First-principles data

compound & space group & case & expt. & functional & remark & result \\
\hline
Cs$_{4}$BiAsSb$_{4}$ & Fmm2, No. 42 & - & - & GGA-PBEsol & - & compression modulus 9 GPa \\
Mn$_{2}$InB$_{2}$ & Cmmm, No. 65 & - & - & GGA-PBEsol & - & average DOS within approximately ±0.4 eV of the Fermi level 0.725 states/eV per atom; Hill shear modulus 85.49 GPa; modulus of elasticity (Hill average) 225.0 GPa; highest Γ-point phonon frequency of the simulation cell 930.5 cm⁻¹; ν$_{H}$ 0.316; polycrystalline longitudinal elastic wave velocity v$_{l}$ 6.285 km/s \\
15R-ZnS & - & -1.5% uniaxial deformation along [1$\bar{1}$00] & unstrained ZnS (β, zincblende, F-43m): band gap = 3.84 eV & DSH & - & calculated band gap 4.01 eV \\
LaScIn$_{2}$N$_{4}$ & C2/m, No. 12 & in the unit cell of YScIn$_{2}$N$_{4}$ & - & SOGGA & - & calculated band gap 1.49 eV \\
LaSc$_{3}$O$_{6}$ & R$\bar{3}$, No. 148 & - & - & r2SCAN meta-GGA & doubtful & c-axis lattice thermal conductivity at 300 K 3.352 W/m·K \\
Hf$_{2}$Zr$_{2}$Se$_{7}$Te & Pm, No. 6 & - & - & r²SCAN+D3(BJ) & - & enthalpy of formation -1.49 eV/atom \\
AgCu$_{3}$O$_{2}$ & P2, No. 3 & - & - & GGA-PBEsol & - & effective mass of electrons 0.90 m0 \\
CaCdGe & P4/nmm, No. 129 & - & - & TPSS & doubtful: it includes the strain energy of another functional's geometry & enthalpy of formation -0.49 eV/atom \\
Rb$_{2}$SrSnTe$_{4}$ & I$\bar{4}$2m, No. 121 & - & - & GGA-PBEsol & - & enthalpy of formation -0.91 eV/atom \\
BaS$_{3}$ & Cmcm, No. 63 & - & BaS3 (P-421m): density = 3.94 g/cm³ (single crystal, X-ray density, X-ray diffraction) & r2SCAN meta-GGA & - & theoretical density 3.183 g/cc; mean nearest-neighbour distance 2.338 angstrom; unit-cell parameter a 7.951 angstrom; lattice parameter b 10.46 angstrom; c 5.860 angstrom; d$_{avg}$ (S site to first-shell neighbours) 2.073 angstrom \\
B20 PdAl & - & - & - & HSE12s & - & volume 14.3 A^3/atom \\
ZnGaAlS$_{2}$O$_{2}$ & C2, No. 5 & +2% biaxial strain parallel to (001) & - & B1WC & - & volume 16.5 A^3/atom \\
Ba$_{2}$BeN$_{2}$ & I4/mmm, No. 139 & - & - & DFT-LDA & doubtful & relative permittivity ε$_{r}$ (electronic contribution, averaged over directions) 6.876; long-wavelength index of refraction (isotropic average) 2.622 \\
RuIn$_{3}$ & P4$_{2}$/mnm, No. 136 & +1.6% uniaxial deformation along [110] & - & r2SCAN meta-GGA & - & strain energy 2.377 meV atom⁻¹; σ$_{uniaxial}$ (tensile > 0) 2.096 GPa \\
K4InI3Br2 & C2/m & - & - & SCAN & - & calculated band gap 3.05 eV \\
Cd$_{5}$MgS$_{4}$TeSe & Pm, No. 6 & - & - & r²SCAN+D3(BJ)-ATM & doubtful: it includes the strain energy of another functional's geometry & enthalpy of formation -0.88 eV/atom \\